[MS2] tungsten disulfide, ultrathin sheet, +3% biaxial strain in its plane: electron affinity (EA) = 4.4 eV
[HSE06@PBE] GaS, sheet, -1.5% biaxial strain in its plane: electron affinity (EA) = 3.3 eV
[rSCAN] GeSc2SeTe3, sheet (remark: doubtful): electron affinity (EA) = 5.2 eV
[PBE] indium monoselenide, ultrathin sheet: electron affinity (EA) = 4.6 eV
[RPBE] SnGeBi4Te8, sheet (remark: doubtful): electron affinity (EA) = 4.9 eV
[PBE] molybdenum diselenide, ultrathin sheet: electron affinity (EA) = 3.9 eV
[PBEsol+D3(BJ)] tin lead bismuth telluride SnPbBi₄Te₈, ultrathin sheet (remark: doubtful): electron affinity (EA) = 5.2 eV
[r2SCAN] bismuth(III) selenide, ultrathin sheet: electron affinity (EA) = 5.0 eV
[WC] ordered GeS₀.₅Se₀.₅, ultrathin sheet, +1% biaxial strain in its plane: electron affinity (EA) = 3.5 eV
[PBEsol+D3(BJ)] Sb2Te3, sheet, +1.5% biaxial strain in its plane: electron affinity (EA) = 4.5 eV
[PBE] Sn3GeTe4, sheet (remark: doubtful): electron affinity (EA) = 3.7 eV
[PW91] tin bismuth indium selenide SnBiInSe₄, ultrathin sheet (remark: doubtful): electron affinity (EA) = 5.1 eV
[revTPSS] GeSe2, sheet, +3.2% biaxial strain in its plane: electron affinity (EA) = 5.8 eV
[LAK] In₅GaTe₂Se₄, ultrathin sheet, -1.5% biaxial strain in its plane (remark: doubtful): electron affinity (EA) = 3.8 eV
[PBE0@PBE] ordered PbSe₀.₅Te₀.₅, ultrathin sheet: electron affinity (EA) = 3.1 eV
[PBE0@PBE] GeI2, sheet: electron affinity (EA) = 3.3 eV
[r2SCAN] SbVC₂, ultrathin sheet (remark: doubtful): electron affinity (EA) = 5.4 eV
[PBE] aluminum nitride, ultrathin sheet: electron affinity (EA) = 2.4 eV
[r2SCAN] Sb₂Se₂Te, ultrathin sheet, -1.5% biaxial strain in its plane: electron affinity (EA) = 4.4 eV
[LDA] NiCl2, sheet: electron affinity (EA) = 5.5 eV
[LDA] Bi2Sb2Se3Te3, sheet (remark: doubtful): electron affinity (EA) = 5.1 eV
[r2SCAN] ZrSnS4, sheet: electron affinity (EA) = 6.3 eV
[PBEsol] GST124, ultrathin sheet, +0.75% biaxial strain in its plane (remark: doubtful): electron affinity (EA) = 4.3 eV
[PBE] lead tin oxide PbSnO₂, ultrathin sheet: electron affinity (EA) = 2.2 eV
[HSE06] MgCdCl4, sheet: electron affinity (EA) = 3.0 eV
[PBEsol] BiSb₃Se₃Te₃, ultrathin sheet, -1.2% biaxial strain in its plane (remark: doubtful): electron affinity (EA) = 4.2 eV
[PBEsol] ZrSnP₂Cl₂, ultrathin sheet (remark: doubtful): electron affinity (EA) = 5.5 eV
[r2SCAN+rVV10] tin scandium selenide SnSc₂Se₄, ultrathin sheet (remark: doubtful): electron affinity (EA) = 4.9 eV
[PBE] BiSbS3, sheet, +2.4% biaxial strain in its plane (remark: doubtful): electron affinity (EA) = 5.5 eV
[PW91] tin disulfide, ultrathin sheet, +1.5% biaxial strain in its plane: electron affinity (EA) = 5.4 eV
[HSE06@PBE] ZrMo2O8, sheet, +2% biaxial strain in its plane: electron affinity (EA) = 4.8 eV
[revPBE] SbAsN₂, ultrathin sheet, +1.5% biaxial strain in its plane: electron affinity (EA) = 2.9 eV